Calculations on Va_{O} in BaNb2V2O11 in R-3m (on the 9d position, fractional coordinates 0.5, 0, 0.5) with r2SCAN with HSE06 band edges (remark: further charges may be stable; By its imaginary polar vibration the perfect crystal would distort at 0 K, and these numbers are for the undistorted form) yield a transition level ε(2+/+) measured from the VBM of 3.57 eV, a transition level ε(2+/+) measured down from the CBM of 0.01 eV, a transition level ε(+/0) measured from the VBM of 3.58 eV and a transition level ε(+/0) measured down from the CBM of 0.00 eV.